Simulation summary

## ZrAg [R-3m], neutral Zr vacancy, 32-atom cell
r2SCAN results
DOS within ~0.4 eV of EF: 0.831 states/eV per atom